DFT results

[vdW-DF-cx] ZrPtS₄ (P2/m), shear strain of +2.25% between the [010] and [001] directions: strain energy Es = 1.202 meV atom⁻¹, shear stress = 0.863 GPa
[DFT (LDA)] L12 Fe₃Ga: electronic density of states near the Fermi level (within about 0.2 eV) = 0.644 states/eV per atom, mean magnitude of the group velocity on the Fermi surface = 2.549 10⁵ m/s, spin polarisation near the Fermi level = 3.18 %, highest spin moment of any atom = 2.196 μB; vs lab value: Fe3Ga (Fm-3m): ordered moment 1.5 μB (for Fe, 298 K, site A)
[SevenNet-l3i5 (machine-learned potential)] MgAlSi (P4/nmm): B0 = 59 GPa
[DFT (r2SCAN)] InGaCuO4 (R3m): magnetization M = 0.14 Bohr magnetons per atom
[MACE-MPA-0 (machine-learned potential)] Y2AgO4 (I4/mmm): C44 = 8.71 GPa
[DFT (r2SCAN)] NiAuAg₆In₄ (Cm), (010) in-plane biaxial strain of +2%: first-shell In bond distance (max.) = 3.348 angstrom, relative change in the (010) interplanar spacing = -2.062 %
[HSE06@PBE] HfZr3O8 (Pm), +1.2% biaxial strain in the (001) plane: calculated bandgap energy = 6.24 eV
[GFN1-xTB (tight binding)] WSe2, sheet, +0.5% biaxial strain in its plane: mh* (harmonic average over directions) = 0.802 m₀, strain energy Es = 0.598 meV atom⁻¹, mean in-plane stress (σxx + σyy)/2 (negative in compression) = 0.602 N/m
[PET-OMAD-S (machine-learned potential)] Zr₅Sn₃O (P6₃/mcm), shear strain of +4.5% between the [0001] and [11̄00] directions: strain energy Es = 6.787 meV atom⁻¹, shear stress = 2.727 GPa
[DFT-PBEsol] SrPbHf₂O₆ (Pmm2), lattice fixed to that of BaPbHf₂O₆: average nearest-neighbor distance ⟨dNN⟩ = 2.164 angstrom, mean bond length between the Sr site and its 12 nearest neighbours = 2.916 angstrom
[PET-OMAD-S (machine-learned potential)] NiCuAl₂ (P4/mmm), +4.5% (001) biaxial strain, out-of-plane dimension fixed (remark: without LO-TO splitting): maximum zone-center phonon frequency (no LO-TO splitting) = 324 1/cm
[PW91] NbSSe, isolated sheet: electronic density of states near the Fermi level (within about 0.2 eV) = 0.946 states/eV per atom